Simulation summary

Task: estimate the PBE+D4 result for B4N3P [Imm2].
Answer: volume per atom 10 Å³ per atom

Task: estimate the PET-OMAD-S (machine-learned potential) result for CuZr [Cm] (-3% biaxial strain in the (010) plane).
Answer: volume per atom 16 Å³ per atom